First-principles data

ordered Hf₀.₅Zr₀.₅O₂ (P4̄m2)
functional: DFT (PBE)
minimum optical phonon frequency ω_min at the Γ point (imaginary modes negative): 54.28 1/cm
ε∞ (isotropic average): 5.256